Simulation summary

1. AlZr₆Sb₂ [P-62m, no. 189]: r2SCAN mean Bader basin volume (Zr) 18.8 Å³, mean Bader basin volume (Al) 23.6 Å³, mean Bader basin volume (Sb) 32.1 Å³